First-principles data

orthorhombic Sn2InSbTe5 in Cmc2_1, no. 36
functional: rVV10
a-axis lattice constant: 4.421 angstrom
b-axis lattice constant: 19.75 angstrom
c: 14.21 angstrom
D_calc: 5.953 g/cc
average nearest-neighbor distance: 2.957 angstrom
mean layer spacing: 9.877 angstrom

Ba2NH in P-3m1
functional: PBEsol
a-axis lattice constant: 3.859 angstrom
c: 6.771 angstrom
D_calc: 5.507 g/cc
average nearest-neighbor distance: 2.749 angstrom
average distance from Ba to its 6 nearest neighbors: 2.802 angstrom

rhombohedral Sc2Zn3O6 in R3m, no. 160
functional: r²SCAN
a-axis lattice constant: 3.330 angstrom
c: 41.72 angstrom

orthorhombic Cd3S2Te in Fdd2, no. 43
functional: HSE06
a-axis lattice constant: 8.642 angstrom
b-axis lattice constant: 25.93 angstrom
c: 12.18 angstrom
D_calc: 5.151 g/cc
average nearest-neighbor distance: 2.596 angstrom
minimum atomic pair distance r_min: 2.542 angstrom